DFT results

crystal	space group	system	method	mean atomic volume [Å³ per atom]
GeBiSbTe4	R-3m	+2% uniaxial strain along [1-100]	rVV10	33
cubic Mg2PtPd	Fm-3m	+0.5% axial strain in the [111] direction	r2SCAN meta-GGA	16
MgZnSn2O6	R3	-	DFT (PBEsol)	11
monoclinic SnSi3O8	C2/m	(010) biaxial strain, ε = -2%	r2SCAN meta-GGA	9